| Compound | Case | Functional | Remark | Vacuum-referenced VBM of the slab's upper half [eV] | LUMO energy of the top half of the slab with respect to the vacuum level [eV] |
|---|---|---|---|---|---|
| a rearranged form of bare monoclinic HfO2(001), after adsorbing 11.4 HBr per nm² | 1.05 nm² cell | HSE06//r2SCAN+rVV10 | a rebuilt layer, which a real surface needn't reach | -7.77 | -3.39 |
| initially bare α-quartz SiO2(0001), closed by siloxane bridges, after adsorbing 3.5 HBr per nm² | 1.44 nm² cell | r2SCAN+rVV10 | a rebuilt layer, which a real surface needn't reach | -7.53 | -1.72 |
| surface obtained from bare rutile TiO2(110) by removing 1.7 O per nm² and incorporating 2 Cl for every O lost | simulation cell with a 1.15 nm² cross-section parallel to the surface | r2SCAN+rVV10 | a rebuilt layer, which a real surface needn't reach; sensitive to the slab's thickness | -8.20 | -5.88 |
| β-Si3N4(0001) surface terminated with 6.0 F and 6.0 NH per nm² | simulation cell with a 1.50 nm² cross-section parallel to the surface | r2SCAN+rVV10 | - | -6.26 | -0.93 |
| initially clean amorphous InGaZnO4 after adsorption of 12.0 HF/nm² | simulation cell with a 1.16 nm² cross-section parallel to the surface | HSE06//r2SCAN+rVV10 | a rebuilt layer, which a real surface needn't reach; one patch of a glass that a learned potential made | -9.29 | -4.42 |
| reconstructed hydroxylated (0001) surface of hexagonal La2O3 with 10.0 of its OH groups per nm² replaced by fluorine | simulation cell with a 1.20 nm² cross-section parallel to the surface | HSE06//r2SCAN+rVV10 | a rebuilt layer, which a real surface needn't reach | -6.72 | -1.35 |
| OH-terminated a-Al2O3 with 0.9 HF/nm² adsorbed (rearranged structure) | simulation cell with a 1.11 nm² cross-section parallel to the surface | r2SCAN+rVV10 | a rebuilt layer, which a real surface needn't reach; one patch of a glass that a learned potential made | -5.93 | -1.68 |
| fluorinated MgO(111), with 13.1 bridging F per nm², after replacing 1.1 O per nm² by 2 F each | 0.92 nm² cell | r2SCAN+rVV10 | a rebuilt layer, which a real surface needn't reach | -8.51 | -3.19 |
| initially bare AlN(10-10), after replacing 6.5 N per nm² by 3 F each | 0.93 nm² cell | HSE06//r2SCAN+rVV10 | a rebuilt layer, which a real surface needn't reach | -7.66 | -2.82 |
| initially bare Si0.5Ge0.5(100), with buckled dimers (p(2×2)), after adsorbing 3.3 F per nm² | simulation cell with a 1.23 nm² cross-section parallel to the surface | r2SCAN+rVV10 | one random arrangement of the alloy; this method missed its lab check on level shifts | -5.92 | -5.37 |